Calculated properties

Compound; Symmetry; System; Functional; Result
Hf2RuAu3; P4mm; 99Ru Mössbauer spectrum; r²SCAN; "δ(Ru) relative to metallic Ru -0.45 mm/s; Ru quadrupole coupling constant -1.37 mm/s; Vzz(Ru) -17.6 ×10²¹ V/m²; EFG asymmetry (Ru) 0.00"
Ca3Pt3In; Cmcm; -; r²SCAN; DOS at EF 0.36 per eV per atom